| formula | symmetry | theory | calculated least direct gap [eV] |
|---|---|---|---|
| CuK2NbS4 | Fddd | DFT-HSE06 | 3.21 |